Simulation summary

Crystal & Symmetry & Case & Method & Remark & Result \\
\hline
dissociation of adsorbed Al(CH$_3$)F$_2$ into adsorbed Al(CH$_3$)F and F on W(110) & - & - & harmonic transition-state theory on r2SCAN+rVV10//rev-vdW-DF2 & the same calculation in rev-vdW-DF2 missed its lab check on barriers & log10 of the forward rate constant in s⁻¹ (200 °C) 5.9; log10 of the forward rate constant in s⁻¹ (300 °C) 7.1; log10 of the forward rate constant in s⁻¹ (400 °C) 8.1; log10 of the backward rate constant in s⁻¹ (300 °C, per site at unit coverages) 10.8; log10 of the reaction probability per collision from the gas (300 °C) 0.0 \\
Pbcn-phase HfO$_2$ with B substituting 12.5% of the cations, compensated by O vacancies at 3.12% of O sites & - & no applied stress, one SQS realization with cell contents Hf$_{28}$B$_4$O$_{62}$ & HSE06 on r2SCAN+rVV10 geometries & not checked against measurements & energy relative to the polar Pca21 phase 49.2 meV per formula unit \\
isolated neutral Li–Mo diatomic system & - & lowest electronic state found, relative to the separated-atom limit & scalar-relativistic CCSD(T) & not checked against measurements & interaction energy (0.8 Å apart) 66.59 eV; interaction energy (0.9 Å apart) 42.45 eV; interaction energy (1 Å apart) 27.17 eV; interaction energy (1.1 Å apart) 17.60 eV; interaction energy (1.2 Å apart) 11.70 eV; interaction energy (1.3 Å apart) 8.135 eV \\
aqueous-phase Si–N bond breaking by HF in silicon nitride modeled by the Si(NHSiH$_3$)$_2$(NH$_2$)-NH$_2$ cluster & - & microsolvated by 3 extra waters, 1 mol/L etchant, associative route & PBE0-D3(BJ)/SMD//B3LYP-D4 & this method missed its lab check; the change with temperature is unreliable; ωB97M-V's Si-N barriers are far below those from measured etch rates & log10 of the Eyring rate per bond in s⁻¹ (80 °C, 1 mol/L of etchant) 8.7 \\
model 2 of an amorphous SiO$_2$ film on amorphous InGaZnO$_4$ & - & mean line of the regular Si atoms inside the amorphous SiO2 in a stack & r2SCAN ΔSCF on HSE06 geometries & one small model of the interface & core-level Si 2p binding energy (from the valence band maximum of amorphous InGaZnO4, calibrated to one measured line) 101.47 eV \\
a-Si$_3$N$_4$ with 4.3 NH$_2$/nm² and 4.3 NH/nm² & - & reaction [C4H10O3Si]H* + Hf(NMe2)4 → [C4H10O3Si]Hf(NMe2)3* + HNMe2 (Hf(NMe2)4 = tetrakis(dimethylamido)hafnium) at a full inhibitor layer of butyltrihydroxysilane (bound by Si(nBu)(OH)3 + NH2* → SiC4H11O3* + NH3; 3.4 per nm²), less one molecule per cell,, A = 1.16 nm² per cell & HSE06-D3(BJ)//r2SCAN+rVV10 & not checked against measurements; its edge-sharing tetrahedra may be unusually reactive; one patch of a glass that a learned potential made; the reference layer relaxed to a lower form; the separated products may be too high; the slab has a lower form & reaction energy (from the separated reactants to the separated products) -1.23 eV \\
gas-phase dissociation MoCl2(OMe)⁻ → MoCl2 + OCH3⁻ & - & - & ωB97M-V//ωB97X-D3(BJ) & not checked against measurements & dissociation energy at 0 K 4.05 eV \\
breaking of the Si-N bond by H$_2$F$_3$⁻(aq) in SiN_x modeled as the cluster Si(NHSiH$_3$)$_2$(OH)-NHSiH$_3$ & - & microsolvated by 3 extra waters, 1 mol/L etchant, associative route & PBE0-D3(BJ)/SMD//B3LYP-D4 & this method missed its lab check & Gibbs energy of the reactant complex relative to the separated reactants (25 °C) 15.5 kJ/mol; Gibbs energy of the first transition state relative to the separated reactants (Si-F forms, 25 °C) 50.5 kJ/mol; Gibbs energy of the intermediate relative to the separated reactants (adduct, 25 °C) 13.6 kJ/mol; Gibbs energy of the product complex relative to the separated reactants (25 °C) -33.2 kJ/mol \\
the reaction CH2CCH* → CHCCH* + H* on Mo(111) & - & - & optB88-vdW//rev-vdW-DF2 & the same calculation in rev-vdW-DF2 missed its lab check & activation barrier from the adsorbed reactant 0.72 eV \\
a-SiO$_2$ with a surface OH coverage of 4.1 per nm² & - & reaction O-H* + MoO2Cl2 → O-MoO2Cl* + HCl at a full inhibitor layer of ethanol (bound by EtOH + OH* → C2H5O* + H2O; 3.4 per nm²), A = 1.45 nm² per cell & optB88-vdW//r2SCAN+rVV10 & not checked against measurements; one patch of a glass that a learned potential made; the slab has a lower form & transition-state energy (relative to the separated reactants) 0.58 eV; activation barrier (from the adsorbed state) 1.29 eV; reaction energy (from the separated reactants to the adsorbed products) 0.08 eV; reaction energy (from the separated reactants to the separated products) 0.00 eV \\
a-Al$_2$O$_3$ with a surface OH coverage of 7.2 per nm² & - & reaction O-[C3H9Si]* + Ru(EtCp)2 → O-Ru(EtCp)* + [C3H9Si]EtCp (Ru(EtCp)2 = bis(ethylcyclopentadienyl)ruthenium) at a full inhibitor layer of (dimethylamino)trimethylsilane (bound by SiMe3(NMe2) + H* → SiC3H9* + C2H7N; 2.7 per nm²), 1.11 nm² surface unit cell, gas-phase pressure of 10 Pa & transition-state theory on HSE06-D3(BJ)//r2SCAN+rVV10 & not checked against measurements; a higher saddle may lie on the way; from a constrained structure, not a true saddle; one patch of a glass that a learned potential made; the slab has a lower form; with estimated vibrations & log10 of the net rate per site in s⁻¹, ignoring competing reactions (150 °C) -46.9; log10 of the net rate per site in s⁻¹, ignoring competing reactions (250 °C) -38.4; log10 of the net rate per site in s⁻¹, ignoring competing reactions (350 °C) -32.6 \\
cubic BN & F$\bar{4}$3m & F replacing N & r2SCAN & - & distance from the F atom to its nearest neighbour, B (charge +1) 1.70 Å; displacement of the F atom from the lattice site (charge +1) 0.12 Å \\